With rev-vdW-DF2, we obtain for Al(EtCp)(CH3)2 adsorbed on Al-terminated Ni2Al3(10-11) (remark: this method missed its lab check on binding energies; an adsorbate's ring lies on the surface, and has nearly left its metal) a harmonic free energy of adsorption at 10 Pa and 200 °C of -0.57 eV, a harmonic free energy of adsorption at 10 Pa and 300 °C of -0.27 eV and a harmonic free energy of adsorption at 10 Pa and 400 °C of 0.03 eV. Calculations on HCl-modified GaN(0001) (1.9 HCl adsorbed per nm², top Ga initially 75% NH₂-capped and 25% NH₃-capped) (in-plane supercell area: 1.05 nm2) with r2SCAN+rVV10 (remark: a rebuilt layer, which a real surface needn't reach; the polar slab has an unscreened field) yield a Bader charge before modification (mean), lifted surface Ga bonded to 1 added Cl of 1.68 e and a final mean Bader charge on lifted surface Ga with 1 bonds to added Cl of 1.70 e. Calculations on the band of the bend of OH bonded to two Zn (the lower in wavenumber of 2 such; one mode per cell) at the reacting site after the step O-HfCl3* + H2O → O-HfCl2(OH)* + HCl (earlier: HfCl4 binds at O-H and loses Cl as HCl) on amorphous InGaZnO4 with 6.9 OH per nm² (1.2 nm² cell) with r2SCAN+rVV10 (remark: not checked against measurements; one small patch, and a learned potential made the glass; other bonds also changed, which the equation doesn't show; the product may have lower forms; less sure, as it couples to atoms that were held) yield an infrared intensity per cell for polarization perpendicular to the surface of 0.0 km/mol. Calculations on a Ta-for-Hf substitution adjacent to a La-for-Zr substitution in ordered Hf₀.₅Zr₀.₅O₂ (space group Pc) (chemically ordered alloy, most stable configuration at every charge state) with HSE06 (remark: the supercell may bias an open shell's anisotropy; not checked against measurements) yield a formation energy shift per percent of tensile biaxial (001) strain, q = -1, at EF = EV of -213 meV/% and a linear coefficient of E_f(ε) for uniaxial stress in the [100] direction, ε > 0 in tension, charge state -1, εF at the VBM of -26 meV/%. With r2SCAN+rVV10//rev-vdW-DF2, we obtain for the elementary step Si₂Cl₆* → 2 SiCl₃* on a Mo₃Si(110) slab with Si termination and 3.0 CO/nm² precoverage (periodic surface cell of 1.35 square nanometres) (remark: the same calculation in rev-vdW-DF2 missed its lab check on clean surfaces' barriers; any barrier to entering the layer is left out; DFT didn't follow the whole path) an ETS relative to the gas-phase reactant of 0.27 eV. With a mean-field microkinetic model on rev-vdW-DF2 (worse than guessing on published processes), we obtain for thermal atomic layer deposition of NiSi on the Ni/Si-terminated NiSi(111) surface using sequential allyl(cyclopentadienyl)nickel, SiH₄ and H₂ pulses (doses: 10 Pa for 2 s then 100 Pa for 10 s then 100 Pa for 10 s, with 5 s purges) (remark: this model missed its lab check; the model has no sink for the precursor's carbon, so any that stays limits growth; no growth of NiSi, with solid SiC favoured; that may be false, as this functional puts deposition too far uphill; a gap in growth may be false, as a full layer can jam in the model) a net growth per cycle of nickel at a deposition temperature of 300 °C of 0.016 atoms/nm². Calculations on the reaction Ru(cymene)(chd)* → Ru(chd)* + cymene* on Ru(10-11) (chd: 1,3-cyclohexadiene, cymene: p-cymene) with harmonic transition-state theory on rev-vdW-DF2 (remark: this method missed its lab check on barriers; an adsorbate's ring lies on the surface, and has nearly left its metal; the program warned about an electronic state; the path may rise further; only an estimate, as no saddle converged) yield a base-10 logarithm of the per-site reverse rate constant in s⁻¹ at 300 °C and unit coverages of -29.1. With r2SCAN ΔSCF, we obtain for an O atom (neighbours Ga at 1.89 Å (which has 5 O), In at 2.11 Å (4 O), In at 2.42 Å (6 O), In at 2.61 Å (6 O); 2.82 Å from the defect) at an O vacancy with one H 2.5 Å away (charge -1; as H on metal; the missing O was bonded to 2 In, 1 Ga and 1 Zn; the metals nearest to the vacant site are In at 1.8 Å, In at 1.9 Å, In at 2.7 Å, In at 3.3 Å and Ga at 3.6 Å) in amorphous 5:1:3 indium-gallium-zinc oxide (remark: not checked against measurements; a learned potential made the glass; it may ionize in a larger cell; metals trap two of the electrons, and in HSE06 such forms are almost never as stable as charge +1; without the cell's charged background, about 0.2 eV higher per unit of positive charge) a ΔEB(O 1s) with respect to the pristine-film O average of -1.11 eV. Calculations on a Li interstitial in PZT 50/50 (Pb₂ZrTiO₆) (space group R3m) with r2SCAN yield a Bader charge of the Li atom in charge state +1 of 0.87 e. With PBEsol on HSE06 geometries, we obtain for a Cr-for-Ti substitution in anatase (titania) (q = 0, S = 1, near-C2v point group) a summed spin population Σρ(Cr) of 1.83 electrons, a summed spin population Σρ(O) of 0.02 electrons and a summed spin population Σρ(Ti) of 0.15 electrons. With harmonic transition-state theory on rev-vdW-DF2, we obtain for the splitting of surface-bound HCOOH into surface-bound CHOH and O on the molybdenum (321) surface already carrying 2.4 cyclopentadienyl ligands per square nanometer (periodic surface cell of 1.67 square nanometres) (remark: this method missed its lab check on clean surfaces' barriers; the layer has a lower arrangement that the search missed) a log10 of the forward rate coefficient in s⁻¹ at 200 °C of 10.9, a log10 of the forward rate coefficient in s⁻¹ at 300 °C of 11.3, a log10 of the forward rate coefficient in s⁻¹ at 400 °C of 11.6 and a base-10 logarithm of the per-site reverse rate constant in s⁻¹ at 300 °C and unit coverages of 0.4. Calculations on the ligand transfer F* + HI → I* + HF, which hands I to a top Al atom (originally bonded to 4 F and 2 O) on amorphous AlOF (in-plane supercell area: 1.39 nm2) with ωB97M-V//r2SCAN+rVV10 (remark: r2SCAN+rVV10 missed its lab check on barriers; a higher saddle may lie on the way; a lower path may exist; one site of one small amorphous model; the barrier may be largely the molecule's release from another site; the starting site has a lower form) yield an activation energy from the adsorbed state of 0.98 eV, a ΔETS (relative to the separated reactants) of 0.37 eV, a reverse activation energy from the adsorbed products of 0.04 eV and a largest cumulative energy rise from any state to a later one on the reaction and desorption pathway of 1.05 eV. With r2SCAN + one-dimensional multiphonon theory with HSE06 coupling, we obtain for an Au-for-Zr substitution in monoclinic zirconium dioxide (space group P2₁/c) (net magnetization 1 μB (q = -2), 0 μB (q = -3), metastable geometry for q = -2) (remark: it has rearranged away from the named sites; one vibration describes it poorly; the host also self-traps holes; other routes probably dominate; near or past the s-wave limit, so it only shows fast capture; depends on where the coupling is taken; such values missed their lab check badly, and real capture can be far faster) a direct nonradiative multiphonon hole capture cross section at T = 300 K, initial charge state -3 of 7e-14 cm². With HSE06-D3(BJ) on r2SCAN+rVV10 geometries, we obtain for one Br atom on suspended monolayer hexagonal BN with a tetravacancy of one B and its three bonded neighbours (remark: barely checked against measurements) an Eb (most stable site, vs. free atom, positive when bound) of 1.66 eV, an energy relative to ½ Br₂, at its deepest site of -0.51 eV and an energy relative to an adatom on the pristine sheet, at its deepest site of -1.24 eV. Calculations on a H interstitial adjacent to an Al-for-Ge substitution in tetragonal germania (charge 0, C1 symmetry, local vibrational mode: the 2nd highest of 4, a bend or wag of H across its bond to O) with r2SCAN yield a harmonic frequency shift on replacing the defect's hydrogen with deuterium of -343.6 1/cm, a harmonic H/D frequency ratio with the defect's H replaced by D of 1.373 and a ¹⁶O → ¹⁸O isotope shift of the harmonic frequency for an O atom 0.98 Å from the defect H atom of -1.7 1/cm. With r2SCAN+rVV10, we obtain for free-OH-terminated a-SiO₂ with 5.5 HCl/nm² adsorbed (rearranged structure) (in-plane supercell area: 1.45 nm2) (remark: a rebuilt layer, which a real surface needn't reach; from a provisional projection; one patch of a glass that a learned potential made) a back-bond strength as mean ICOHP before modification, Si–O bonds that stay intact at surface Si bonding to 1 added Cl of -8.80 eV and an average Si-O back-bond ICOHP after surface modification (unbroken bonds, surface Si with 1 added Cl) of -8.74 eV. Calculations on a Zn atom (bonded to 4 O; to 5 O without the defect; 2.53 Å from the defect) at an O vacancy (charge 0; the missing O was bonded to 2 In and 2 Zn; nearest metals In at 1.5 Å, In at 2.0 Å, Zn at 2.5 Å, Zn at 2.9 Å and Zn at 3.0 Å) in amorphous In-Zn oxide (In:Zn = 1:3) with r2SCAN (remark: such values missed their lab check; a learned potential made the glass; includes a lasting rearrangement of the glass) yield a ⁶⁷Zn NQCC (C_Q) of -15.9 MHz and an EFG asymmetry parameter η of 0.64. Calculations on the HF₂⁻-mediated aqueous cleavage, with NH₄⁺, of the Si-Si bond of Si(OH)-Si at a cage corner, in a ten-atom silicon cluster model capped with H mimicking a (111) face (3 extra explicit H2O, [preassociated etchant] = 1 M, associative mechanism) with LC-ωPBE-D3(BJ)/SMD//B3LYP-D4 (remark: this method missed its lab check; the change with temperature is unreliable) yield a log10(k_Eyring/s⁻¹) per bond at 80 °C with 1 mol/L pre-associated etchant of -2.8. With rev-vdW-DF2, we obtain for the band of the symmetric Mo-O stretch of O bonded to Mo and Rh (one mode per cell) at the reacting site before the step MoO2Cl* → MoO2* + Cl* (earlier: MoO2Cl2 dissociates at its bond to Cl) on clean Rh(111) (slab model with a cell area of 1.0 nm²) a mean bond distance of the stretching bonds of 1.771 angstrom. Calculations on a Se-for-O substitution in cubic indium(III) oxide (charge +1, spin 1/2, about C1 symmetry, nucleus: Se with 1 O at 2.36 Å and 4 In at 2.42 to 2.90 Å, part of the defect and with the most spin) with HSE06 (remark: this charge is never the stable one) yield a site spin magnetisation (Voronoi-cell integration) of 0.414 electrons, a s-projected spin magnetization within the atom's PAW sphere of 0.017 electrons, an atomic p spin population ρp (PAW sphere) of 0.271 electrons and a d-projected spin magnetization within the atom's PAW sphere of 0.004 electrons. Calculations on the reaction SiCH3* → CH3* + Si* on Si-terminated NiSi2(111) precovered with 5.2 CH3 per nm² (periodic surface cell of 1.15 square nanometres) with rev-vdW-DF2 yield a C-Si bond length in the transition state (breaking bond) of 2.26 angstrom, an absolute value of the transition-state imaginary frequency, frozen slab of 289 1/cm, a Q_ads^TS (Bader, net) of -0.10 e and a ΔE_ZPE‡ for the forward reaction of -0.06 eV. Calculations on a Ga atom (with a share of the trapped electrons; neighbours O at 1.85, 1.92 and 2.05 Å; nearest metal Zn at 2.43 Å; 1.71 Å from the defect) at an O vacancy (charge 0; the missing O was bonded to 2 Ga and 1 Zn; nearest metals Ga at 1.7 Å, Zn at 1.7 Å, Ga at 2.4 Å, Ga at 3.2 Å and Ga at 3.5 Å) in amorphous Ga-Zn oxide (Ga:Zn = 2:1) with LAK ΔSCF on r2SCAN geometries (remark: not checked against measurements; a learned potential made the glass) yield a ΔEB(Ga 2p) with respect to the pristine-film Ga average of -0.52 eV. Calculations on Hf_i in amorphous Ru₅₀Ti₅₀ (initially placed in the largest voids and relaxed, averaged over sites) with PBEsol on r2SCAN geometries (remark: not checked against measurements; a learned potential made the glass) yield a formation energy in the Hf-rich limit (bulk Hf reference) of -0.38 eV and an E_sol at the TS of the minimum-barrier hop (vs. bulk Hf) of 0.80 eV. Calculations on an ordered monolayer of the phosphonic acid C10H6F17O3P (R-PO(OH)2 → RPO3H* + ½ H2, R = 1H,1H,2H,2H-perfluorodecyl) on clean Co(0001) (grafting density 3.17 molecules/nm², 1 per simulation cell) with rev-vdW-DF2 (remark: not checked against measurements) yield a ΔE_rxn per molecule (vs uncoated surface + gas, negative if favourable) of -2.25 eV, a SAM formation energy per area vs the unfunctionalized surface and gas-phase precursor (favorable when negative) of -7.1 eV/nm² and a Φ_bare of 5.23 eV.